Calculations on Hf7AgB12Bi in P3m1, no. 156 with r²SCAN yield a volume of 11.8 Å^3/atom. With r²SCAN, we obtain for a HfGe2(112) slab in P4/nmm, no. 129 a WF of 4.44 eV. Calculations on InGaTe3 in Cc, no. 9 with r²SCAN+rVV10 yield a magnetic moment per atom of 0.00 μ_B/atom. With r²SCAN, we obtain for a La8Ta7SiO31F(010) slab in P1, no. 1 a γ_surf of 1.04 J/m2. Calculations on a Cs2TaNbN4(101) slab in I-4, no. 82 with r²SCAN (remark: may be polar) yield a γ_surf of 1.25 J/m2. With the study of a defect (r²SCAN+rVV10, against HSE06's band edges), we obtain for a hydrogen interstitial defect (H_i) in ZnBeTe2 in I-42d, no. 122 an energy of formation of the defect with the Fermi energy at the gap centre, in the growth limit that favours it of 1.81 eV. With r²SCAN, we obtain for NaCa13Cm(O2)15 in I4, no. 79 (remark: the magnetic order is undecided) a largest atomic magnetic moment of 6.30 μB, a μ_0M_s of 0.15 T and a lowest energy among non-FM spin configurations, referenced to FM of 0.0 meV per magnetic atom. Calculations on YRh3O6 in C2/m, no. 12 with r²SCAN yield a modulus of rigidity of 70 GPa and an E-modulus of 182 GPa.